DFT results

TaNb2SiGe [Cmmm, #65], 2/2 superlattice; r2SCAN; average volume per atom: 16.2 Å³ per atom